Within HSE06, Rh_Si in 3C-carborundum (No. 216) (3C polytype, charge 0, spin 1/2, about C3v symmetry, nucleus: Rh with 4 C at 1.99 to 2.03 Å, part of the defect and with the most spin) (remark: transition-metal guests' couplings missed their lab check; the orbital term is left out, and may be large) is found to have a principal ¹⁰³Rh hyperfine value (smallest in size) of -25.8 MHz, a principal ¹⁰³Rh hyperfine value (middle in size) of 40.0 MHz, a principal ¹⁰³Rh hyperfine value (largest in size) of 40.0 MHz and a core-polarization part of the isotropic ¹⁰³Rh hyperfine coupling of 5.99 MHz.